Calculations on the (100) surface plane of strontium magnesium tetrafluoride (SrMgF4) (Cmcm) (top layer SrMgF4, then SrMgF4) with r²SCAN yield an ESS − EV (filled surface states) of 0.41 eV, an onset of empty surface states below the bulk CB edge of 0.51 eV and a scalar surface stress ½ Tr f (positive if tensile) of 0.8 N/m.
With r²SCAN, we obtain for the (100) surface plane of AuCu3-type Sn3Y (Pm-3m) (top layer half a plane of Sn, then YSn) a scalar surface stress ½ Tr f (positive if tensile) of 2.0 N/m.
Calculations on the (110) surface plane of Cd4TeSe3 (P-43m) (top layer Cd2TeSe, then Cd2Se2, from the bulk band edges) with r2SCAN+rVV10 yield an electron affinity (EA) of 4.94 eV.
With HSE06, we obtain for the (11-20) surface of BiAlO3 (R3m) (ending in O over BiAlO, from the bulk band edges) a VBM depth below vacuum of 7.03 eV.
Calculations on the (10-10) surface plane of AgSmSi (P-62m) (top layer Ag, then Si) with r²SCAN yield a work function φ of 3.88 eV.
With r2SCAN+rVV10, we obtain for the (011) surface plane of bismuth tetrathiophosphate (BiPS4) (Ibca) (top layer 2 S, then BiS3) a surface relaxation Δz of the outer S atoms (relative to the slab center, outward positive) of 0.12 Å.
With r2SCAN+rVV10, we obtain for RaOs2F12 (P-1) a monolayer electron affinity χ of 6.46 eV, a layer height h from lowest to highest nucleus of 7.87 Å, an interlayer spacing in the crystal of 8.65 Å and a closest interlayer contact distance of 2.77 Å.
Calculations on CrLa2N4 (Pnma) with r²SCAN yield an atomic volume of 14.6 Å^3/atom.
With r2SCAN with HSE06 band edges, we obtain for nitrogen on the oxygen site (N_{O}) in ScAu3O6 (P-1) (site multiplicity 2, Wyckoff letter i, coordinates 0.32, 0.65, 0.67) a N_unpaired (q = +1) of 0.00, a N_unpaired (q = 0) of 1 and a N_unpaired (q = -1) of 0.00.
With r²SCAN, we obtain for a self-trapped hole in ZnZrNb2O8 (P2) a trapping energy E_trap of 0.71 eV, a level position above the VBM of 1.86 eV, a strain energy of the distorted lattice of 1.15 eV and a hopping barrier of 0.41 eV.
With HSE06, we obtain for hydrogen in an interstitial position (H_{i}) in α-zinc(II) sulfate (remark: By its imaginary polar vibration the perfect crystal would distort at 0 K, and these numbers are for the undistorted form) a (+/-) level relative to the valence band maximum of 4.72 eV and a (+/-) level's depth below the conduction band minimum of 1.51 eV.
Calculations on a neutral Tm vacancy in Tm2O2S (P-3m1) (Tm-rich) with r²SCAN yield an unrelaxed defect formation energy of 14.04 eV and a change in total magnetization ΔM (4f moments not counted) of 1 μ_B.